DFT results

4H-SiC (space group No. 186), complex formed by a vacant Si site and C-site S, most stable configuration of each charge state; HSE06 hybrid DFT (remark: not checked against measurements); change in formation energy at a hydrostatic volume change of -1.5% (charge -1, Fermi level at the valence band top) 165 meV; change in formation energy at a hydrostatic volume change of +1.5% (charge -1, Fermi level at the valence band top) -176 meV; change in formation energy at -2% biaxial strain in the (001) plane (charge -1, Fermi level at the valence band top) 187 meV; change in formation energy at +2% biaxial strain in the (001) plane (charge -1, Fermi level at the valence band top) -495 meV; change in formation energy at -1% strain under uniaxial stress along [100] in the most favourable orientation (charge -1, Fermi level at the valence band top) -31 meV; change in formation energy at +1% strain under uniaxial stress along [100] in the most favourable orientation (charge -1, Fermi level at the valence band top) -130 meV